aqueous cleavage of the Sn-O bond of Sn(OH)3-OZn(OH)(H2O)2 (a cluster model of an oxide of In, Ga, Zn or Sn, such as IGZO or ITO) by OH⁻, 1 M etchant, +3 explicit H2O, hydrolytic cleavage by LC-ωPBE-D3(BJ)/SMD//B3LYP-D4 (remark: this method missed its lab check; includes the metal's uptake of water; the metal may hold too few waters; forms with a further bridge, which can be much lower, were left out) -> Gibbs energy of the reactant complex relative to the separated reactants (25 °C) -123.0 kJ/mol, Gibbs energy of the transition state relative to the separated reactants (Sn-O breaks, 25 °C) -68.5 kJ/mol, Gibbs energy of the product complex relative to the separated reactants (25 °C) -108.4 kJ/mol